First-principles data

| Crystal | Symmetry | Case | Theory | Minimum Mo–Te interatomic distance in charge state +2 [Å] | off-centre displacement of the Mo atom at charge +2 [Å] | Minimum Mo–Te interatomic distance in charge state +1 [Å] | off-centre displacement of the Mo atom at charge +1 [Å] | Minimum Mo–Te interatomic distance in charge state 0 [Å] | off-centre displacement of the Mo atom at charge 0 [Å] |
|---|---|---|---|---|---|---|---|---|---|
| ordered Mg0.75Cd0.25Te | P-43m, No. 215 | substitutional Mo impurity at the Mg site (MoMg), chemically ordered alloy | HSE06 hybrid DFT | 2.64 | 0.01 | 2.69 | 0.12 | 2.78 | 0.08 |